Calculated properties

## elpasolite K2NaAlF6
r2SCAN results
cv at 298 K: 0.870 J/g·K

## AgAsO3 [R-3]
r2SCAN results
low-frequency dielectric constant: 11.8

## filled skutterudite LaFe4As12 [Im-3]
r2SCAN results
magnetic moment per atom: 0.06 μ_B/atom
measured: saturation moment per atom = 0.0071 μB (filled skutterudite, polycrystal)

## SrAl2Te2Se2 [Cccm]
r²SCAN and r²SCAN+rVV10 results
low-frequency dielectric constant: 10.9

## Mn3Al2Si3O12 [Ia-3d]
r²SCAN+U results
ω_max: 1030 cm^-1
average phonon frequency ⟨ω⟩: 463 cm^-1
Debye temperature from the mean lattice vibrational frequency: 888 K
largest phonon band gap: 160 cm^-1
zero-point energy: 86.1 meV atom⁻¹
cv at 298 K: 0.675 J/g·K
measured: Debye temperature = 730.7 K (garnet, single crystal, 298 K, from elastic constants, resonance)

## SnTeSe4 [C2/m]
r²SCAN+rVV10 results
ΔE_hull: 15 meV atom⁻¹
atomization energy per atom: 3.01 eV per atom
ρ: 5.74 g/cm³
energy of formation including the spin-orbit interaction: -0.205 eV per atom

## Ag2PbO2 [C2/c], hole-type charge carriers
r²SCAN + spin-orbit coupling results
maximum PF/τ at 300 K: 17 ×10¹⁰ W/(m K² s)
maximum PF/τ at 600 K: 30 ×10¹⁰ W/(m K² s)
maximum PF/τ at 900 K: 39 ×10¹⁰ W/(m K² s)

## YS2 [P21/c], absolute temperature 600 K
r2SCAN results
lattice thermal conductivity along the a axis: 1.4 W m-1 K-1
lattice contribution to the b-axis thermal conductivity: 1.6 W m-1 K-1
lattice thermal conductivity along the c axis: 1.5 W m-1 K-1

## Nb2CP [P63/mmc]
r2SCAN results
ω_max: 611 cm^-1
average phonon frequency ⟨ω⟩: 321 cm^-1
Debye temperature from the mean lattice vibrational frequency: 615 K
largest phonon band gap: 120 cm^-1
zero-point energy: 59.6 meV atom⁻¹
cv at 298 K: 0.351 J/g·K

## Mg3V2O8 [R-3m], hole-type charge carriers
HSE06 + spin-orbit coupling results
thermoelectric power at 300 K and a carrier density of 1e+18 cm⁻³: 764 μV/K
thermoelectric power at 300 K and a carrier density of 1e+19 cm⁻³: 565 μV/K
thermoelectric power at 300 K and a carrier density of 1e+20 cm⁻³: 367 μV/K
thermoelectric power at 300 K and a carrier density of 1e+21 cm⁻³: 172 μV/K

## monoclinic Cu2O(SeO3), absolute temperature 600 K
r2SCAN results
median heat-carrier MFP: 17 nm
median speed of heat-carrying phonons: 2.2 km s⁻¹
median phonon lifetime (heat-carrying modes): 7.0 ps

## GdTiO3 [Pnma]
r²SCAN+U results
cv at 298 K: 0.393 J/g·K

## Sr2TiSnO6 [C2/m]
r2SCAN results
effective longitudinal optical phonon frequency: 74 meV

## ScInS2 [R-3m]
r²SCAN + spin-orbit coupling results
remark: The undoped crystal's own electrons and holes change the coefficient by 10 μV/K or more up to 10¹⁸ per cm³ at 600 K and up to 10¹⁹ at 900 K, and the second set's often at heavier doping and lower temperature too. Those values hang on the gap, and on giving electrons and holes the same relaxation time. r2SCAN usually makes a gap too narrow. HSE06 gives these bands a gap of 0.82 eV
thermopower S (undoped, T = 300 K): 476 μV/K
thermopower S (undoped, T = 600 K): 222 μV/K
thermopower S (undoped, T = 900 K): 143 μV/K

## double perovskite Sr2TmRuO6
r2SCAN results
remark: 4f levels left out
ΔE_hull: 0.0 meV atom⁻¹
ρ: 6.71 g/cm³
μ_net without 4f moments: 0.00 μB per formula unit

## LaYO2Te [I4mm], at 300 K
r2SCAN results
cutoff frequency for 50% of the phonon heat transport: 70 cm^-1
cutoff frequency for 90% of the phonon heat transport: 375 cm^-1